transition-state theory on r2SCAN+rVV10 run on clean W(110) surface, reaction [C3H8N]* + HfCp(NMe2)3 → NMe2* + [C3H8N]Hf(C5H5)(NMe2)2* (HfCp(NMe2)3 = (cyclopentadienyl)tris(dimethylamido)hafnium) at a full inhibitor layer of trimethylamine (bound by NMe3 → C3H8N* + ½ H2; 3.4 per nm²), less one molecule per cell,, 10 Pa gas pressure, 1.48 nm² cell (remark: not checked against measurements; a product has no bond to the surface, and might desorb; with estimated vibrations) finished: log10 of the site-normalized net reaction rate in s⁻¹ at 150 °C, with competing channels neglected = -28.1, log10 of the site-normalized net reaction rate in s⁻¹ at 250 °C, with competing channels neglected = -24.1, log10 of the site-normalized net reaction rate in s⁻¹ at 350 °C, with competing channels neglected = -21.4
r2SCAN+rVV10 run on MoO₂Cl₂ adsorbed on the bare a-InGaZnO₄ surface (a = amorphous), coverage 0.86 × 10¹⁴ cm⁻², molecular state (remark: partly dissociated, with a bond stretched by over 18%; one small patch, and a learned potential made the glass; at best metastable, as a reacted form is lower in r2SCAN+rVV10) finished: net atoms-in-molecules (Bader) charge on the adsorbate = -0.12 e, ΔE_vac on adsorption = 0.05 eV
PBE0-D3(BJ) run on gas-phase reaction Ti(C5Me5)Br3 → Ti(C5Me5)Br2 + Br (remark: the functionals disagree widely) finished: bond dissociation energy at 298 K (as an enthalpy) = 295.6 kJ/mol, reaction entropy ΔSr (298 K, 1 bar) = 146 J/(mol K)
rev-vdW-DF2 run on hydroxylated (001) face of monoclinic-phase HfO₂ with bridge-bonded OH at an areal density of 7.6 nm⁻², band of the bend of OH bonded to three Hf (mixed with the bend of OH bonded to two Hf; antisymmetric Hf-O stretch of O bonded to three Hf; the lower in wavenumber of 2 such; one mode per cell) at the reacting site after the step O-H* + HfCl4 → O-HfCl3* + HCl, 1.1 nm² per periodic cell (remark: such values missed their lab check in r2SCAN+rVV10; the product may have lower forms; less sure, as it couples to atoms that were held) finished: harmonic frequency = 555 1/cm
r2SCAN+rVV10//rev-vdW-DF2 run on dissociation of adsorbed CH₂ into adsorbed CH and H on C-precovered Ir(111) (3.9 C atoms per nm²), slab cell with a surface area of 1.03 nm² (remark: not checked against measurements; an adsorbed state may be short-lived; the layer rearranges into a lower form than its reference; the search may have missed a lower arrangement of the layer) finished: reaction energy for separately adsorbed reactants and products = -0.50 eV
PBE0-D3(BJ)/SMD//B3LYP-D4 run on aqueous-phase hydrolysis of the Si-O linkage by H₃O⁺ in the SiF₃-OSiF₃ cluster representing SiO₂, associative pathway, 3 additional explicit waters, etchant concentration 1 mol/L (remark: this method missed its lab check; probably too high, as the hydronium must stay beside the bond) finished: ΔG‡ at 25 °C (maximum rise in G from the reactants or any prior minimum) = 65.6 kJ/mol, log10 k (Eyring, per bond, k in s⁻¹, 25 °C, 1 M etchant) = 1.3
r2SCAN-D4//PBE0-D3(BJ) run on gas-phase reaction GeMeF3 → GeF3 + Me finished: bond dissociation energy at 298 K (as an enthalpy) = 333.5 kJ/mol
r2SCAN+rVV10 run on lanthanum-doped HfO₂ in the polar Pca2_1 phase, La on 6.25% of cation sites with compensating V_O on 1.56% of O sites, ε_biax = +2%, (111) film, one Hf₃₀La₂O₆₃ SQS, monodomain, axes: 1 long, 3 along P (P = 0 in fluorite) (remark: not checked against measurements) finished: out-of-plane d33,f of a substrate-clamped film = -1.73 pm/V
r2SCAN+rVV10 run on wurtzite AlN with Ga on 8.33% of the cation sites and Y on 8.33% of the cation sites, stress-free, one quasi-random Al40Ga4Y4N48 cell finished: ECN of N = 3.8, mean interatomic distance from N to its bonded neighbors = 1.911 Å
DFT-r2SCAN run on Ga₂O₃ in the amorphous phase, O atom (bonded to 3 Ga; 3.00 Å from the defect) at interstitial H (charge +1; as a hydroxyl; nearest metals Ga at 2.3 Å, Ga at 2.4 Å, Ga at 2.4 Å, Ga at 2.8 Å and Ga at 3.0 Å) (remark: not checked against measurements; a learned potential made the glass; without the cell's charged background, about 0.2 eV higher per unit of positive charge; with the core hole its sign may differ) finished: ΔEB(O 1s, initial state) with respect to the pristine-film O average = 0.17 eV, O 1s binding energy shift in the initial-state approximation, relative to the same atom without the defect = 0.14 eV
DFT-PBEsol run on polar orthorhombic (Pca21) Hf0.5Zr0.5O2 with Al on 6.25% of the cation sites, compensating vacancies on 1.56% of the O sites and uncompensated vacancies on 1.56% of the O sites, stress-free, one quasi-random Hf15Zr15Al2O62 cell, uniform polarization reversal through the tetragonal structure (remark: not checked against measurements; the tetragonal structure is distorted) finished: polarisation switching barrier = 62.1 meV per formula unit, ΔE between final and initial polarization states, E_final − E_initial, with dopants kept on their original sites = 51.2 meV per formula unit, ½ΔP on switching, c-axis component = 51.1 μC/cm2
r2SCAN+rVV10 run on Si(001)-(2×1):H surface (termination intact outside the sites involved), band of the rock of SnH3 bonded to Ge (2 modes per cell) at the reacting site after the step SnH4(g) → SnH3* + H* (at the two atoms of one dimer (bare Ge and bare Ge)), 2.4 nm² per periodic cell (remark: the product may have lower forms) finished: lowest harmonic frequency in the band = 378 1/cm, highest harmonic normal-mode frequency within the band = 385 1/cm